Computed values

PET-OMat-S (machine-learned potential) gives CrGeO<sub>4</sub> [I4<sub>1</sub>md] an elastic stiffness coefficient c<sub>44</sub> of 98.87 GPa, a Poisson's ratio (Voigt–Reuss–Hill average) of 0.287, an isotropic aggregate V<sub>P</sub> of 8.019 km s⁻¹, a v<sub>t</sub> (polycrystal) of 4.381 km s⁻¹ and a θ<sub>D</sub> from the mean sound velocity of 678.8 K. CHGNet 0.3.0 (machine-learned potential) gives wurtzite zinc oxide [P6<sub>3</sub>mc] an elastic stiffness coefficient c<sub>44</sub> of 29.96 GPa, a Poisson's ratio (Voigt–Reuss–Hill average) of 0.378, an isotropic aggregate V<sub>P</sub> of 5.496 km s⁻¹, a v<sub>t</sub> (polycrystal) of 2.435 km s⁻¹ and a θ<sub>D</sub> from the mean sound velocity of 353.5 K. When ZnO (P63mc) is measured, the C44 is 42.5 GPa (hexagonal, single crystal, 293 K), the Poisson's ratio is 0.357 (zincite, polycrystal, 298 K, 99% dense, ultrasonic interferometry), the longitudinal speed of sound is 6.4 km/s (zincite), the transverse speed of sound is 2945 m/s (wurtzite) and the Debye temperature is 416 K (wurtzite, calorimetric, low-temperature limit). PET-OMAD-S (machine-learned potential) gives BeCu<sub>2</sub>SiTe<sub>4</sub> [I-42m] an elastic stiffness coefficient c<sub>44</sub> of 40.88 GPa and a Poisson's ratio (Voigt–Reuss–Hill average) of 0.289. PET-OMat-S (machine-learned potential) gives AgCo<sub>2</sub>Cu<sub>3</sub> [P3m1] an elastic stiffness coefficient c<sub>44</sub> of 36.03 GPa and a Poisson's ratio (Voigt–Reuss–Hill average) of 0.348. PET-OMAD-S (machine-learned potential) predicts that TiNbGaC [P-6m2] has an elastic stiffness coefficient c<sub>44</sub> of 117.2 GPa and a Poisson's ratio (Voigt–Reuss–Hill average) of 0.223. MACE-MPA-0 (machine-learned potential) gives GePt<sub>2</sub>SiZr<sub>2</sub> [R3m] an elastic stiffness coefficient c<sub>44</sub> of 55.12 GPa, a Poisson's ratio (Voigt–Reuss–Hill average) of 0.346, an isotropic aggregate V<sub>P</sub> of 5.141 km s⁻¹, a v<sub>t</sub> (polycrystal) of 2.495 km s⁻¹ and a θ<sub>D</sub> from the mean sound velocity of 310.2 K. SevenNet-l3i5 (machine-learned potential) gives Cr<sub>3</sub>MoRh<sub>4</sub> [I4/mmm] (remark: not the ground state) an elastic stiffness coefficient c<sub>44</sub> of 122.7 GPa, a Poisson's ratio (Voigt–Reuss–Hill average) of 0.332, an isotropic aggregate V<sub>P</sub> of 5.912 km s⁻¹, a v<sub>t</sub> (polycrystal) of 2.963 km s⁻¹ and a θ<sub>D</sub> from the mean sound velocity of 414.4 K. PET-MAD-S 1.6 (machine-learned potential) predicts that Cu<sub>2</sub>Pd<sub>5</sub>Ti [I4/mmm] has an elastic stiffness coefficient c<sub>44</sub> of 89.91 GPa, a Poisson's ratio (Voigt–Reuss–Hill average) of 0.304, an isotropic aggregate V<sub>P</sub> of 4.796 km s⁻¹, a v<sub>t</sub> (polycrystal) of 2.546 km s⁻¹ and a θ<sub>D</sub> from the mean sound velocity of 350.6 K. EAM (force field) gives AlFe<sub>5</sub>Ti<sub>4</sub> [P4/mmm] an elastic stiffness coefficient c<sub>44</sub> of 80.22 GPa, a Poisson's ratio (Voigt–Reuss–Hill average) of 0.324, an isotropic aggregate V<sub>P</sub> of 5.577 km s⁻¹, a v<sub>t</sub> (polycrystal) of 2.846 km s⁻¹ and a θ<sub>D</sub> from the mean sound velocity of 393.9 K. PET-OMat-S (machine-learned potential) gives Ni2AuIn4 [R-3m] an elastic stiffness coefficient c<sub>44</sub> of 31.92 GPa, a Poisson's ratio (Voigt–Reuss–Hill average) of 0.350, an isotropic aggregate V<sub>P</sub> of 3.416 km s⁻¹, a v<sub>t</sub> (polycrystal) of 1.640 km s⁻¹ and a θ<sub>D</sub> from the mean sound velocity of 201.0 K. PET-OMat-S (machine-learned potential) gives BaGe<sub>2</sub>Mg<sub>2</sub>Zn<sub>2</sub> [R-3m] an elastic stiffness coefficient c<sub>44</sub> of 32.45 GPa, a Poisson's ratio (Voigt–Reuss–Hill average) of 0.266, an isotropic aggregate V<sub>P</sub> of 3.787 km s⁻¹, a v<sub>t</sub> (polycrystal) of 2.138 km s⁻¹ and a θ<sub>D</sub> from the mean sound velocity of 251.0 K. PET-OMAD-S (machine-learned potential) predicts that AlMg<sub>2</sub>Pt [P6<sub>3</sub>/mmc] has an elastic stiffness coefficient c<sub>44</sub> of 45.12 GPa, a Poisson's ratio (Voigt–Reuss–Hill average) of 0.279, an isotropic aggregate V<sub>P</sub> of 4.906 km s⁻¹, a v<sub>t</sub> (polycrystal) of 2.718 km s⁻¹ and a θ<sub>D</sub> from the mean sound velocity of 346.8 K.